compound, system, method, ground-state spin multiplicity (2S + 1)
gaseous Mo(PMe3)2⁺, cation of: bis(trimethylphosphine)molybdenum, ωB97M-V//ωB97X-D3(BJ), 6
gaseous SF2Br⁺, cation of: bromodifluorosulfur, ωB97M-V//ωB97X-D3(BJ), 1